We ran RPBE ΔSCF on r2SCAN+rVV10 geometries on a surface Ni atom (bonded to 6 Al and 4 Ni, and to Cl of the adsorbate; 0.2 Å below the adsorbate-free surface's top heavy atom; one of 2 alike) beside reacted Cl2 (split into 2 × Cl (on Al and Ni)) on bare NiAl(110) surface (adsorption density 1.08 nm⁻²) (remark: its lab check passed, but had no case like this; other products may be lower) and found that its binding energy of the Ni 2p3/2 photoemission line (zero at the Fermi level, calibrated using one measured line) is 852.48 eV and its Ni 2p3/2 relative binding energy (substrate line set to zero) is -0.39 eV.

We ran RPBE ΔSCF on r2SCAN+rVV10 geometries on a surface Ni atom (bonded to 4 Si, and to C and Zn of the adsorbate; 0.2 Å above the adsorbate-free surface's top heavy atom) beside reacted ZnEt2 (split into C2H5Zn (on Ni and Si) and C2H5 (on Si)) on NiSi(010) (clean surface, Pnma indexing, b = shortest axis) (adsorption density 0.44 nm⁻²) (remark: its lab check passed, but had no case like this; the thin slab distorts; the surface is metastable, as it has a lower form; its calibration, in a metal, may not carry over; other products may be lower) and found that its binding energy of the Ni 2p3/2 photoemission line (zero at the Fermi level, calibrated using one measured line) is 852.89 eV.